DFT results

CaPd5Ge2 [Immm]; r2SCAN; reflectivity at 450 nm: 54 %; reflectivity at 550 nm: 59 %; reflectivity at 633 nm: 58 %; reflectivity at 650 nm: 59 %
GaAlBi [P21/m]; r2SCAN; reflectivity at 450 nm: 70 %; reflectivity at 550 nm: 72 %; reflectivity at 633 nm: 76 %; reflectivity at 650 nm: 76 %
Hf4C3S [P63/mmc]; r2SCAN; reflectivity at 450 nm: 30 %; reflectivity at 550 nm: 41 %; reflectivity at 633 nm: 53 %; reflectivity at 650 nm: 55 %
Ca6Au5P [Cmmm]; r2SCAN; reflectivity at 450 nm: 51 %; reflectivity at 550 nm: 53 %; reflectivity at 633 nm: 62 %; reflectivity at 650 nm: 63 %
HfZnAl4 [Cmmm]; r2SCAN; reflectivity at 450 nm: 68 %; reflectivity at 550 nm: 67 %; reflectivity at 633 nm: 66 %; reflectivity at 650 nm: 66 %
Ba2Pt2Ag [Immm]; r2SCAN; reflectivity at 450 nm: 41 %; reflectivity at 550 nm: 45 %; reflectivity at 633 nm: 43 %; reflectivity at 650 nm: 43 %
CaZrZn [I4/mmm]; r2SCAN; reflectivity at 450 nm: 50 %; reflectivity at 550 nm: 62 %; reflectivity at 633 nm: 60 %; reflectivity at 650 nm: 61 %
Ni4GeB [C2/c]; r2SCAN; reflectivity at 450 nm: 44 %; reflectivity at 550 nm: 56 %; reflectivity at 633 nm: 60 %; reflectivity at 650 nm: 61 %
YNiAl2 [Cmmm]; r2SCAN; reflectivity at 450 nm: 38 %; reflectivity at 550 nm: 47 %; reflectivity at 633 nm: 53 %; reflectivity at 650 nm: 55 %
Ag12Ga3Sn [P4/mmm]; r2SCAN; reflectivity at 450 nm: 55 %; reflectivity at 550 nm: 86 %; reflectivity at 633 nm: 90 %; reflectivity at 650 nm: 90 %
Sc6Pb5 [Ibam]; r2SCAN; reflectivity at 450 nm: 47 %; reflectivity at 550 nm: 50 %; reflectivity at 633 nm: 52 %; reflectivity at 650 nm: 52 %
Sc3AsN [Cmcm]; r2SCAN; reflectivity at 450 nm: 32 %; reflectivity at 550 nm: 29 %; reflectivity at 633 nm: 37 %; reflectivity at 650 nm: 38 %
Ca3LaRh2 [C2/m]; r2SCAN; reflectivity at 450 nm: 48 %; reflectivity at 550 nm: 48 %; reflectivity at 633 nm: 53 %; reflectivity at 650 nm: 53 %
LaPt2Au3 [P6/mmm]; r2SCAN; reflectivity at 450 nm: 55 %; reflectivity at 550 nm: 59 %; reflectivity at 633 nm: 59 %; reflectivity at 650 nm: 60 %
KEuGeS4 [P21]; r²SCAN+rVV10; reflectivity at 450 nm: 16 %; reflectivity at 550 nm: 13 %; reflectivity at 633 nm: 13 %; reflectivity at 650 nm: 13 %
Mn2FeGe [P4/mmm]; r2SCAN; reflectivity at 450 nm: 51 %; reflectivity at 550 nm: 57 %; reflectivity at 633 nm: 57 %; reflectivity at 650 nm: 57 %
Hf2Ir3Al9 [Cmcm]; r2SCAN; reflectivity at 450 nm: 50 %; reflectivity at 550 nm: 53 %; reflectivity at 633 nm: 55 %; reflectivity at 650 nm: 54 %
Sc4RuIr3 [I4/mmm]; r2SCAN; reflectivity at 450 nm: 35 %; reflectivity at 550 nm: 48 %; reflectivity at 633 nm: 62 %; reflectivity at 650 nm: 64 %
NbFe4B2 [Cmmm]; r2SCAN; reflectivity at 450 nm: 52 %; reflectivity at 550 nm: 56 %; reflectivity at 633 nm: 59 %; reflectivity at 650 nm: 60 %